Compound & Case & Functional & Average nearest-neighbor distance [angstrom] & Smallest first-neighbour distance of niobium [angstrom] & Longest Nb bond length in the first coordination shell [angstrom] \\
\hline
cubic Laves phase NbCr2 & uniaxial strain ∥ [001]: +1.6%, transverse dimensions constant & DFT-r2SCAN & 2.587 & 2.871 & 3.010 \\